DFT results

formula	symmetry	theory	CIELAB lightness L*	colour parameter a*	yellowness (b*)	chroma in the CIE L*a*b* colour space
rhombohedral La2Pd5Au12	#166	DFT (r2SCAN)	79	-1	2	2
Zr3Ni2RhGa3	P-62m	DFT (r2SCAN)	79	-5	2	5
Zr6RhSn2	P-62m	DFT (r2SCAN)	77	2	3	4
rhombohedral Sc4IrAu2Zn	#166	DFT (r2SCAN)	72	4	8	9
Ba3Zn2Ge4	C2/m	DFT (r2SCAN)	72	0.00	3	3
hexagonal AcPt3Zn2	#191	DFT (r2SCAN)	80	1	-1	2
tetragonal Ca2NiAsN	#123	DFT (r2SCAN)	75	-2	-1	2
tetragonal CaAu2ZnAl	#119	DFT (r2SCAN)	90	-2	6	6
monoclinic Sc4GeBiSe2	#10	DFT (r2SCAN)	70	0.00	4	4
Fe2RhPt3	Cmmm	DFT (r2SCAN)	84	0.00	0.00	0.00
orthorhombic HfNbN2	#57	DFT (r2SCAN)	67	-1	-2	2
La3PtCu3	Imm2	DFT (r2SCAN)	75	6	2	7
monoclinic Y6BiAs3S2	#12	DFT (r2SCAN)	59	-1	-8	8
tetragonal UCu2Si2	#139	DFT (r2SCAN)	76	1	2	3
orthorhombic Mg2Zn5Ga3	#72	DFT (r2SCAN)	86	1	0.00	1
tetragonal BaAg6Ga2	#123	DFT (r2SCAN)	87	0.00	3	3